Formula & System & Method & Remark & Result \\
\hline
e + FeOCl → Cl + FeO+ + 2e (dissociative ionization, gas phase) & - & ωB97M-V//ωB97X-D3(BJ) & not checked against measurements; a ground state's spin is unsure & thermochemical threshold at 0 K 12.61 eV \\
In-Zn-O in the amorphous phase (In:Zn at. ratio 1:3) & O atom (of a hydroxyl; neighbours Zn at 1.97 Å (which has 4 O), Zn at 2.07 Å (4 O), Zn at 2.15 Å (4 O); H at 1.006 Å; 1.01 Å from the defect) at interstitial H (charge +1; as a hydroxyl; nearest metals Zn at 2.4 Å, Zn at 2.5 Å, Zn at 2.6 Å, In at 2.7 Å and Zn at 2.8 Å) & HSE06 ΔSCF on r2SCAN geometries & a learned potential made the glass; includes a lasting rearrangement of the glass; without the cell's charged background, about 0.2 eV higher per unit of positive charge & O 1s chemical shift in binding energy, referenced to the average of all O sites in the defect-free film 1.56 eV \\